Simulation summary

crystal	space group	case	lab value	theory	remark	result
Mo7V5	C2/m, no. 12	(100) face, 12.9 Å thick film	-	DFT-HSE06	doubtful: it includes the strain energy of another functional's geometry	surface energy σ 3.17 J m-2
VNbC	C2/m, no. 12	neutral C vacancy defect (next to 4 Nb and 2 V), 36-atom cell, chemical potentials of the pure elements	-	DFT-HSE06	doubtful: it includes the strain energy of another functional's geometry	E_f 3.02 eV
ZnZr2ScN	P4/mmm, no. 123	-	-	DFT (LDA)	-	density of states within about 0.4 eV of the Fermi energy 0.486 states/eV per atom
strontium stannate (SrSnO3)	Imma, no. 74	Si replacing Sn, 8.33% Si doping	undoped SrSnO3 (Pnma): band gap = 4.0 eV (approximate value)	DFT-HSE06	-	calculated widest DOS gap near the Fermi level E_F 3.415 eV; calculated E_gap (HOMO-LUMO) 3.415 eV